| compound | case | theory | remark | result |
|---|---|---|---|---|
| amorphous Nb2O5 network | reaction Nb-O + H2O → Nb-OH + H-O of one molecule with one Nb-O bond, at the bond with the lowest transition state found | rev-vdW-DF2 on r²SCAN+rVV10 geometries | barely checked against measurements; a learned potential made the glass; probably about 0.2 eV too low, to judge by coupled cluster on molecules; the search is unsure in glasses with a metal; the molecule may have easier ways to react; the attacked bond doesn't fully break | barrier to reaction from the molecule's energetically most favourable state beside the bond 0.67 eV |
| otherwise hydrogen-covered silicon (001)-(2×1) surface | reaction Si2H6(g) → SiH3* + SiH3* (dissociative adsorption; SiH3 goes to the P atom and SiH3 to the Si atom) at the two atoms of one dimer (bare Si and bare P), 2.36 nm² cell | HSE06-D3(BJ)//r²SCAN+rVV10 with a ωB97M-V cluster correction | r2SCAN+rVV10 missed its lab check on barriers | ΔE‡ (from the adsorbed state) 0.68 eV; saddle-point energy relative to the separated reactants 0.12 eV; overall activation energy, largest rise from any state to a later one 0.68 eV |